DFT results

amorphous InGaZnO4 of low density (5.53 g/cm³), Zn atom (neighbours O at 1.88 and 1.98 Å; H at 1.60 Å; nearest metal In at 2.74 Å; 1.6 Å from the defect) at an O vacancy holding one H (charge 0; as H on metal; the missing O was bonded to 2 In, 1 Ga and 1 Zn; nearest metals Zn at 1.6 Å, In at 2.1 Å, In at 2.7 Å, Ga at 3.2 Å and Zn at 3.5 Å) by HSE06 on r²SCAN geometries (remark: a learned potential made the glass; this form is never the stable one in HSE06) -> s-like net spin within the atom's PAW radius -0.011 electrons, p contribution to the atom's net spin in its projector augmented-wave (PAW) sphere 0.022 electrons, d spin density integrated over the atom's PAW sphere 0.042 electrons